Computed values

With harmonic transition-state theory on optB88-vdW//rev-vdW-DF2, we obtain for the reaction Ru(cymene)(chd)* → Ru(chd)* + cymene* on Ru(10-15) precovered with 11.8 H per nm² (1.69 nm² cell, chd: 1,3-cyclohexadiene, cymene: p-cymene) (remark: the same calculation in rev-vdW-DF2 missed its lab check on clean surfaces' barriers; the barrier may be far too high, as the path may not begin at the reactant's lowest pose; the barrier may be far too high, as the top wasn't joined to the reactant; no saddle, as the path falls straight to the products; may be too fast, as any rise to the separated fragments isn't counted) a log10 γ (reaction probability per gas-phase collision with the surface, no blocking by the layer, 300 °C) of 0.0. With DD-r²SCAN, we obtain for the Se_Si–F_i pair in Si-I (most stable configuration of each charge state) a lowest principal value of the force dipole tensor at defect charge q = 0 (positive when it dilates the crystal) of 2.9 eV, a median of the three elastic dipole tensor eigenvalues for the defect with charge 0 (positive when the crystal tends to expand) of 5.2 eV and a largest eigenvalue of the defect force-dipole tensor at charge 0 (positive when the defect expands the lattice) of 19.5 eV. Calculations on cleavage of SiH2I2* into SiHI2* + H* on a CoSi2(111) slab terminated by Si and pre-covered by 1.3 diisopropylacetamidinate per nm² (1.49 nm² cell, iPr-amd: N,N'-diisopropylacetamidinate) with harmonic transition-state theory on RPBE//rev-vdW-DF2 (remark: the barrier may be too low, as DFT didn't follow the whole path; the reactant is unbound in this method, so this means little) yield a log10 of the rate constant of the forward reaction in s⁻¹ at 200 °C of -1.7, a log10 of the rate constant of the forward reaction in s⁻¹ at 300 °C of 0.9 and a log10 of the rate constant of the forward reaction in s⁻¹ at 400 °C of 2.7. With HISS, we obtain for the In_Ge–V_Ge pair in diamond-cubic Ge (space group No. 227) (total magnetic moment 1 μB for q = -2 and 0 μB for q = -3) (remark: it has rearranged away from the named sites; such barriers missed their lab check, and real ones can be far lower) an electron capture barrier E_b (classical, CCD, initial charge state q = -2) of 0.66 eV and a non-radiative electron-capture barrier by Marcus theory, starting from charge state -2 of 0.90 eV. Calculations on the dissociation of adsorbed Co(CO)2 into adsorbed Co(CO) and CO on mixed Al/Co-terminated CoAl(110) precovered with 13.2 aluminum atoms per nm² (0.91 nm² surface supercell) with harmonic transition-state theory on RPBE//rev-vdW-DF2 yield a log10 of the rate constant of the forward reaction in s⁻¹ at 200 °C of 5.1, a log10 of the rate constant of the forward reaction in s⁻¹ at 300 °C of 6.5, a log10 of the rate constant of the forward reaction in s⁻¹ at 400 °C of 7.4 and a log10 of the backward rate constant in site⁻¹ s⁻¹ at 300 °C and unit coverages of 5.9. With HSE06 on r²SCAN geometries, we obtain for a Zn atom (bonded to 4 O; 3.71 Å from the defect) at an O vacancy holding one H (charge +1; as H on metal; the missing O was bonded to 4 Zn; nearest metals Zn at 1.9 Å, Zn at 2.0 Å, Zn at 2.1 Å, Zn at 2.7 Å and Zn at 3.4 Å) in non-crystalline In-Zn oxide of metal composition In:Zn = 1:3 (remark: such values missed their lab check; a learned potential made the glass) a C_Q(⁶⁷Zn) of -24.7 MHz. With HSE06 on r²SCAN geometries, we obtain for an O atom (neighbours In at 2.13 Å (which has 5 O), In at 2.16 Å (5 O), In at 2.20 Å (6 O), In at 2.42 Å (6 O); 3.38 Å from the defect) at an O vacancy holding two H (charge 0; as two H on metals; the missing O was bonded to 2 In and 1 Zn; nearest metals Zn at 2.0 Å, In at 2.2 Å, In at 2.5 Å, Zn at 2.7 Å and In at 3.5 Å) in non-crystalline In-Zn oxide of metal composition In:Zn = 5:1 (remark: such values missed their lab check; a learned potential made the glass; includes a lasting rearrangement of the glass) an oxygen-17 quadrupolar coupling C_Q of -2.08 MHz and an asymmetry η_Q of the quadrupole coupling tensor of 0.63. With RPBE on r²SCAN+rVV10 geometries, we obtain for a shorted capacitor of polar (Pca21) Hf0.5Zr0.5O2 (001) between Ti-ended TiN(111) electrodes (8 cation planes thick, ordered alloy, rock-salt TiN strained to fit the film, abrupt single-domain model, polarization counted from cubic fluorite, with 1/2 F added for each outermost cation at its top interface, polarized away from the top interface) (remark: not checked against measurements) an out-of-plane electric field E_z inside the film (negative if antiparallel to P) of -1.5 MV/cm. With PBE0-D3(BJ)/SMD//B3LYP-D4, we obtain for the aqueous reaction of HCl with the In-silicate model cluster [In(OH)3-OSi(OH)3]⁻ to break the In-O bond (explicit solvation by 3 further H2O, 1 mol/L etchant with its constituents already together, a pathway other than the lowest identified, initiated by coordination of the new group to the metal) (remark: this method missed its lab check; the metal has fewer neighbors than in many solids, so may react far more easily than its film; the metal may hold too few waters; ωB97M-V's barriers on metals are below measured ones; forms with a further bridge, which can be much lower, were left out) an effective activation Gibbs energy at 25 °C (maximum rise above the lowest preceding minimum, reactants included) of 26.8 kJ mol⁻¹. Calculations on the reaction In-O + NH3 → In-NH2 + H-O of one molecule with one In-O bond in amorphous phase of In2O3 (at one 2.21 Å bond picked for a low transition state, with the attacked In bonded to 5 O, and the leaving O to 4 In at angles of 86°, 94° and 146° to the bond, with the molecule beside it, before it reacts) with r²SCAN+rVV10 (remark: a learned potential made the glass; other bonds change too) yield a QTAIM charge of the attacked In center of 1.88 e, a leaving O Bader charge of -1.29 e, a Bader charge of the nitrogen from the molecule of -1.38 e and a q_Bader(transferred H) of 0.49 e. Calculations on AlCl2* → AlCl* + Cl* on Al/Ru-terminated RuAl(110) with rev-vdW-DF2 (remark: this method puts whole depositions too far uphill) yield a reaction energy with each species adsorbed separately of -0.18 eV. Calculations on chd* → cyclo[CH2CHCHCHCHCH]* + H* over molybdenum (110) precovered with 1.7 C6H6 adsorbates per nm² (1.75 nm² cell, chd: 1,3-cyclohexadiene) with optB88-vdW//rev-vdW-DF2 (remark: the same calculation in rev-vdW-DF2 missed its lab check on clean surfaces' barriers; the clean surface's cell may differ in width) yield a ΔE_TS relative to the clean surface (gas-phase reference for both) of 0.06 eV. With PBEsol ΔSCF on r²SCAN+rVV10 geometries, we obtain for a Mo atom (in F6Mo; bonded to 6 F, and to Ge of the surface) of reacted MoF6 (split into F5Mo (on Ge) and F (on Si)) on Si0.5Ge0.5(100), with OH on each dimer's Si and H on its Ge, on alternate sides of the row (coverage 0.82 per nm²) (remark: its lab check passed, but had no case like this; one random arrangement of the alloy; its calibration, in a metal, may not carry over; other products may be lower; less sure, as electrons probably drifted into a level that the hole pulls down; functionals disagree widely; less sure for a transition metal in a compound) a BE(Mo 3d5/2) relative to E_vac of the surface prior to adsorption (single-line experimental calibration) of 235.59 eV. With RPBE, we obtain for Si diffusion along the Σ3(111)[1-10] symmetric tilt GB in fcc Ir (remark: the same calculation in r2SCAN missed its lab check) an activation energy for diffusion along [1-10] (including any defect formation energy) of 2.66 eV, an activation energy for diffusion along [11-2] (including any defect formation energy) of 2.66 eV, an activation energy in the easiest direction minus the bulk value of -0.33 eV and a ΔQ + E_seg for the direction of lowest activation energy, with ΔQ = Q_gb − Q_bulk of -0.45 eV. Calculations on the reaction SiI* → I* + Si* on Si/Ti-terminated Ti5Si3(0001) with harmonic transition-state theory on RPBE//rev-vdW-DF2 (remark: the program warned about an electronic state; the saddle is mainly another motion than the bond's breaking) yield a log10 of the rate constant of the forward reaction in s⁻¹ at 200 °C of 5.8, a log10 of the rate constant of the forward reaction in s⁻¹ at 300 °C of 6.9, a log10 of the rate constant of the forward reaction in s⁻¹ at 400 °C of 7.7 and a log10 of the backward rate constant in site⁻¹ s⁻¹ at 300 °C and unit coverages of -3.0. With DFT (r2SCAN), we obtain for β-Ga2O3 (space group C2/m) doped with 3.2×10²¹ cm⁻³ Bi (8.33% substitution on the Ga sublattice) (periodic supercell, dopant charge state q = 0, site next to 6 O, undoped r2SCAN cell parameters, SOC not included) (remark: not checked against measurements) a VBM shift upon doping, with host-core alignment of -0.045 eV, a spectral weight P_Km(k) of the valence band edge state of 80 % and a proportion of the VBM wavefunction residing on Bi of 0.4 %.